First-principles data

compound & symmetry & case & method & result \\
\hline
LiHg(BF4)F2 & P1 & - & DFT-r2SCAN & computed minimum vertical gap between the valence and conduction bands 5.20 eV \\
ZrNbSi & I4/mmm & - & PBEsol, Reuss's bound at 300 K & Reuss lower bound on the bulk modulus at T = 300 K from GGA-PBEsol 157 GPa \\
SrPd3B2 & P6/mmm & - & DFT-r2SCAN & theoretical density 8.24 g/cc; ΔE vs. competing phases 225 meV per atom; crystal binding energy relative to isolated atoms 4.74 eV per atom; electronic DOS g(E_F) 0.51 per eV per atom \\
LiPd2Pb & Fm-3m & - & DFT-r2SCAN & theoretical density 10.66 g/cc; ΔE vs. competing phases 7 meV per atom; crystal binding energy relative to isolated atoms 3.58 eV per atom; electronic DOS g(E_F) 0.40 per eV per atom \\
AgSn3SbTe5 & R3m & - & r2SCAN+rVV10 & total magnetic moment per atom 0.00 μB per atom \\
YRh2B2C & I4/mmm & - & DFT-r2SCAN & total magnetic moment per atom 0.00 μB per atom \\
ScZn2 & P63/mmc & - & DFT-r2SCAN & E_form -0.39 eV per atom \\
Zr3Se4 & Cmmm & wavelength: 633, thickness: 10 & PBEsol, for the best-conducting or the mean polarisation & lowest plasmon excitation energy (polarization-averaged or polarized along the best-conducting direction) 19.05 eV \\
Ag4(PO4)I & P21/m & - & DFT-HSE06 & computed minimum vertical gap between the valence and conduction bands 1.91 eV \\
Na7S2Cl3 & P3m1 & - & r2SCAN+rVV10, for one domain at 0 K & abs(d_33) 19.6 pC/N \\
NaBePdBr5 & Pm & - & r2SCAN+rVV10 & mean atomic volume 26.4 A^3/atom \\
CuZn2GaS4 & Pmn21 & - & DFT-HSE06 & computed band gap 2.73 eV \\